{"compound": "NbTa2Se12I", "space_group": "P-421c", "method": "PBEsol", "mean electron effective mass [m_e]": 0.85}
{"compound": "Lu3ScC3", "space_group": "Cc", "method": "HSE06", "mean electron effective mass [m_e]": 0.25}
{"compound": "HfK2H2F4", "space_group": "Amm2", "method": "TASK", "mean electron effective mass [m_e]": 1.18}
{"compound": "MgPb4Se4S", "space_group": "I4", "method": "r²SCAN", "mean electron effective mass [m_e]": 0.23}
{"compound": "In2TeS", "space_group": "Ima2", "method": "r²SCAN-L", "remark": "doubtful: the gap is so narrow that the bands may be inverted", "mean electron effective mass [m_e]": 0.37}
{"compound": "Ca2RaSb2", "space_group": "P-3m1", "method": "r²SCAN", "mean electron effective mass [m_e]": 0.54}
{"compound": "ZrSnPtS6", "space_group": "Cm", "method": "rVV10", "mean electron effective mass [m_e]": 0.98}
{"compound": "MgPbAsO4F", "space_group": "C2/c", "method": "PBEsol", "mean electron effective mass [m_e]": 1.00}
{"compound": "Au2RbPSe4", "space_group": "I222", "method": "LDA", "mean electron effective mass [m_e]": 0.33}
{"compound": "PbGe11O16", "space_group": "C222", "method": "PBEsol", "mean electron effective mass [m_e]": 0.47}
{"compound": "HgNaF3", "space_group": "R3c", "method": "r²SCAN+D3(BJ)-ATM", "mean electron effective mass [m_e]": 0.49}
{"compound": "SnHf2SiO8", "space_group": "Imm2", "method": "PBEsol", "mean electron effective mass [m_e]": 0.38}
{"compound": "Pb2GeO4", "space_group": "Fddd", "method": "BEEF-vdW", "mean electron effective mass [m_e]": 0.57}
{"compound": "Au2BrI", "space_group": "P42cm", "system": "sheet, 1 layer", "method": "HISS", "mean electron effective mass [m_e]": 1.26}
{"compound": "TiSr3Ba3O8", "space_group": "C2/m", "method": "PBEsol", "remark": "doubtful: two programs disagree under PBEsol", "mean electron effective mass [m_e]": 0.60}
{"compound": "SrCO3", "space_group": "Ama2", "method": "r²SCAN", "remark": "doubtful", "mean electron effective mass [m_e]": 0.78}
{"compound": "Be4SiC3N8", "space_group": "C2", "method": "SG4", "mean electron effective mass [m_e]": 0.40}
{"compound": "InTl2N3O6", "space_group": "C2", "method": "r²SCAN", "mean electron effective mass [m_e]": 1.07}
{"compound": "SnNaF2Br", "space_group": "P21/m", "method": "HSE06", "remark": "doubtful", "mean electron effective mass [m_e]": 0.64}
{"compound": "Al4ZnAs4Se", "space_group": "R3m", "method": "vdW-DF3-opt2", "remark": "doubtful", "mean electron effective mass [m_e]": 0.11}
{"compound": "Ba4Se3Te", "space_group": "Pmmm", "method": "r²SCAN", "remark": "doubtful", "mean electron effective mass [m_e]": 0.41}
{"compound": "Na4KI5", "space_group": "Immm", "method": "r²SCAN+D3(BJ)-ATM", "mean electron effective mass [m_e]": 0.30}
{"compound": "Cd2Zn3HgS3Se3", "space_group": "Cm", "method": "PBEsol", "mean electron effective mass [m_e]": 0.08}
{"compound": "Fr2As3", "space_group": "Fmmm", "method": "PBEsol", "remark": "doubtful: the gap is so narrow that the bands may be inverted", "mean electron effective mass [m_e]": 0.35}
{"compound": "Ga3TeSeS", "space_group": "Cm", "system": "atomically thin sheet, 1 ML", "method": "LDA", "mean electron effective mass [m_e]": 0.18}
{"compound": "Te2Se", "space_group": "P63mc", "system": "sheet, 1 layer", "method": "HSE06+D3(BJ)", "mean electron effective mass [m_e]": 0.11}
{"compound": "Zr2TiS4Se2", "space_group": "Cm", "system": "sheet, 1 layer", "method": "rVV10", "remark": "doubtful", "mean electron effective mass [m_e]": 0.57}
{"compound": "LuYLi2F8", "space_group": "I-4", "method": "r²SCAN", "mean electron effective mass [m_e]": 0.59}
{"compound": "Pb2CaBr6", "space_group": "C2/m", "system": "atomically thin sheet, 1 ML", "method": "LDA", "mean electron effective mass [m_e]": 0.40}
{"compound": "PtTl2Cl4Br2", "space_group": "I4/mmm", "method": "r²SCAN+SOC", "mean electron effective mass [m_e]": 0.65}
{"compound": "Sn2Ge3Se2Te3", "space_group": "R3m", "method": "HISS", "mean electron effective mass [m_e]": 0.21}
{"compound": "Sn2S3Se", "space_group": "P-1", "system": "atomically thin sheet, 1 ML", "method": "r²SCAN+rVV10", "mean electron effective mass [m_e]": 0.35}